Computed values

Q: What does DFT-r2SCAN give for Zr3In2Ga [P4/mmm]?
A: The bulk resistivity at room temperature is 18.5 μΩ cm.

Task: estimate the DFT-r2SCAN result for TiWMo2Si8 [P4/mmm].
Answer: bulk resistivity at room temperature 22.4 μΩ cm